Computed values

The (110) surface of CuAu [P4/mmm] (L10 structure, 17.1 Å slab, with a stepped cut in a cell of 2.84 × 7.18 Å, for the outermost Cu atom) was studied in r²SCAN, where its q_Bader equals 0.24 e and its shortest Cu-Cu interatomic distance equals 2.418 Å.
the aluminum nitride(0001) surface [P6_3mc] (wurtzite phase, slab thickness 19.9 Å, stepped cut, in-plane cell vectors of 6.21 and 6.21 Å at 60° to each other, Al at a depth of 0.61 Å from the outermost atom on one face) was studied in r²SCAN (remark: may depend on the slab's thickness), where its q_Bader equals 2.41 e and its minimum Al-N distance equals 1.786 Å.
Within r²SCAN, the (110) surface of Au [Fm-3m] (16.0 Å slab, with a stepped cut in a cell of 2.92 × 8.25 Å, for the Au atom 1.12 Å below the outermost atom) is found to have a q_Bader of -0.01 e and a shortest Au-Au interatomic distance of 2.794 Å.
the molybdenum phosphide(0001) surface [P-6m2] (WC-type structure, 15.9 Å slab, cut between atomic planes 1.59 Å apart, with P outermost on one side and Mo on the other, reconstructed in a cell of 6.47 × 6.47 Å at 60°, on the side cut with Mo outermost, for the Mo atom 0.83 Å below the outermost atom) was studied in r²SCAN, where its q_Bader equals 0.72 e and its minimum Mo-P distance equals 2.32 Å.
the zinc oxide(0001) surface [P6_3mc] (wurtzite phase, slab thickness 20.9 Å, stepped cut, in-plane cell vectors of 6.48 and 6.48 Å at 60° to each other, Zn at a depth of 2.33 Å from the outermost atom on one face) was studied in r²SCAN (remark: may depend on the slab's thickness), where its q_Bader equals 1.24 e and its minimum Zn-O distance equals 1.954 Å.
The (111) surface of CuZn [Pm-3m] (16.9 Å slab, with a stepped cut in a cell of 4.13 × 7.15 Å, for the Cu atom 1.11 Å below the outermost atom) was studied in r²SCAN (remark: may depend on the slab's thickness), where its q_Bader equals -0.19 e and its minimum Cu-Zn distance equals 2.516 Å.